At the r2SCAN+U level, a (11-20) slab of VKCs2F6 [R-3m] (terminated by 2 F over Cs2KVF2, from the bulk band edges) shows an E_vac − E_CBM of 2.8 eV.
At the r2SCAN meta-GGA level, a (11-23) slab of CaMg3C4O12 [R32] (terminated by O (out of 3 O) over a half-occupied layer of Mg, C, 2 O, a half-occupied layer of O, O, a half-occupied layer of C, Mg, 3 O, a half-occupied layer of O and C, from the bulk band edges) shows an E_vac − E_CBM of 1.3 eV.
According to r2SCAN+rVV10, a (10-10) slab of ordered Hg0.5Cd0.5Te [P3m1] (terminated by CdTe over HgTe, from the bulk band edges) has an E_vac − E_CBM of 5.0 eV.
According to r2SCAN+rVV10, a (010) slab of germanous oxide [Pca2_1] (terminated by Ge over O, from the bulk band edges) has an E_vac − E_CBM of 3.0 eV.
According to r2SCAN meta-GGA, the (112) surface of Hf3GeO8 [I-42m] (ending in 2 O over O, from the bulk band edges) has an E_vac − E_CBM of 2.6 eV.
At the HSE06 hybrid DFT level, a (11-20) slab of SnCuEr3S7 [P6_3] (terminated by Er over Er and 3 S, from the bulk band edges) (remark: 4f levels left out) shows an E_vac − E_CBM of 2.4 eV.
At the r2SCAN meta-GGA level, a (100) slab of BeLiP [P4/nmm] (terminated by BeLiP over BeLiP, from the bulk band edges) shows an E_vac − E_CBM of 3.1 eV.
According to HSE06 hybrid DFT, a (010) slab of OsSm2LiO6 [P2_1/c] (terminated by O over O, from the bulk band edges) (remark: 4f levels left out) has an E_vac − E_CBM of 3.9 eV.
At the r2SCAN meta-GGA level, a (010) slab of lead aluminate [Ama2] (terminated by a half-occupied layer of O over Pb, from the bulk band edges) shows an E_vac − E_CBM of 2.4 eV.
According to r2SCAN meta-GGA, a (101) slab of CdBeSi2As4 [I-4] (terminated by Cd over As, from the bulk band edges) has an E_vac − E_CBM of 3.5 eV.
At the HSE06 hybrid DFT level, a (001) slab of NbLi5O5 [C2/m] (terminated by a half-occupied layer of Li over Li and O, from the bulk band edges) shows an E_vac − E_CBM of 0.5 eV.
According to r2SCAN meta-GGA, the (13-3) surface of Na2SnO3 [C2/c] (ending in O over Na2SnO, from the bulk band edges) has an E_vac − E_CBM of 2.3 eV.
According to HSE06 hybrid DFT, the (001) surface of La11Y5O24 [C2] (ending in LaO2 over LaYO2, LaO2, LaO2, Y2O2, LaO2, LaO2 and La2O, from the bulk band edges) has an E_vac − E_CBM of 0.3 eV.
At the HSE06 hybrid DFT level, the (001) surface of SnIrS [P21/c] (ending in S over Sn, from the bulk band edges) shows an E_vac − E_CBM of 4.1 eV.
At the r2SCAN meta-GGA level, the (110) surface of Ag2Ga2Se3S [C2] (ending in Ag over Se, from the bulk band edges) shows an E_vac − E_CBM of 4.5 eV.
At the HSE06 hybrid DFT level, a (100) slab of copper(I) dicyanamide [Cmcm] (terminated by CuC2N3 over CuC2N3, from the bulk band edges) shows an E_vac − E_CBM of 3.1 eV.
According to r2SCAN meta-GGA, a (110) slab of silicon(IV) oxide [I-43m] (terminated by a half-occupied layer of O over 2 Si, from the bulk band edges) has an E_vac − E_CBM of 4.2 eV. As measured, SiO2 (amorphous) has an electron affinity of 0.9 eV (298 K).
According to r2SCAN meta-GGA, a (101) slab of W2CuBiO8 [P-1] (terminated by O over O and O, from the bulk band edges) has an E_vac − E_CBM of 4.2 eV.
At the r2SCAN meta-GGA level, a (100) slab of Zn4P6N12Se [I-43m] (terminated by 2 N over P4Se, from the bulk band edges) shows an E_vac − E_CBM of 2.7 eV.
According to r2SCAN+rVV10, a (001) slab of Hf4Ba5S13 [I4/mmm] (terminated by S over Ba, from the bulk band edges) has an E_vac − E_CBM of 3.4 eV.
According to r2SCAN+U, a (100) slab of Sr2NiP2O8 [P2_1/c] (terminated by O over Sr, from the bulk band edges) has an E_vac − E_CBM of 1.6 eV.
At the r2SCAN meta-GGA level, a (100) slab of β-calcium tetraborate (terminated by CaO over B, from the bulk band edges) shows an E_vac − E_CBM of -1.5 eV.
At the r2SCAN meta-GGA level, a (100) slab of 6H-perovskite CaBa3Sb2O9 (terminated by a half-occupied layer of O over a half-occupied layer of O and O, from the bulk band edges) shows an E_vac − E_CBM of 2.0 eV.
According to r2SCAN+U, a (001) slab of MoGdBa2O6 [C2/m] (terminated by O over GdMoO2, from the bulk band edges) has an E_vac − E_CBM of 3.3 eV.